Calculated properties

compound & symmetry & case & functional & density of states within about 0.4 eV of the Fermi level [states/eV per atom] \\
\hline
Bi2O2Te & I4/mmm & Ta substituting for Bi, 1 in 10 & PBEsol & 0.243 \\
palladium lead selenide (Pd$_{3}$Pb$_{2}$Se$_{2}$) & R$\bar{3}$m & Ge$_{\mathrm{Pb}}$ (6-fold site), 1 of 8 replaced & r2SCAN+SOC & 0.373 \\